Calculated properties

CN2TaV2 (Cm) was studied in HSE06, where its density of states N(E) averaged over approximately EF ± 0.2 eV equals 0.527 states/eV per atom.